DFT results

| compound | space group | theory | resistivity times mean free path along worst axis [×10⁻¹⁶ Ω m²] |
|---|---|---|---|
| Sc2PdAl3 | R-3m | r²SCAN | 13.2 |